Calculated properties

[PBEsol] single Ni adatom at a close-packed step of Pt(100) (remark: the same calculation in r2SCAN+rVV10 missed its lab check on barriers): hopping activation energy on the upper side of the step, on the terrace = 1.044 eV, step-edge diffusion barrier (hopping along the step's foot) = 0.757 eV, step-descent barrier by hopping, from the upper step edge = 1.170 eV, Ehrlich-Schwoebel (ES) barrier, hopping mechanism, as descent saddle minus terrace saddle = 0.139 eV, step-edge exchange barrier for downward transport, referenced to the adatom at the upper edge = 1.067 eV, Ehrlich-Schwoebel (ES) barrier, exchange mechanism, as descent saddle minus terrace saddle = 0.037 eV